Simulation summary

With r2SCAN with a full core hole, we obtain for the O atom (of those within 4 Å) whose 1s level changes most at an O vacancy (charge +2) in low-density non-crystalline InGaZnO$_4$ (mass density 5.24 g/cm³) (remark: such values missed their lab check; a learned potential made the glass; most sites include a lasting rearrangement of the glass) a center of gravity of the O K-edge absorption spectrum between 528 and 548 eV (broadened by 1 eV, calibrated against the measured peak of ZnO, highest of 16 sites) of 538.94 eV, a site-to-site variation (1σ) in the O K-edge XAS centroid energy across 16 sites of 0.22 eV, an O K-edge onset shift relative to the same atom without the defect, averaged over 16 sites of -0.17 eV, an O K-edge absorption onset shift relative to the same atom without the defect, minimum over 16 sites of -1.36 eV, an edge-onset shift ΔE in the O K-edge absorption spectrum versus the same atom in the defect-free host, highest of 16 sites of 0.31 eV and a variability (1 SD) of the O K-edge absorption threshold shift across 16 sites of 0.45 eV.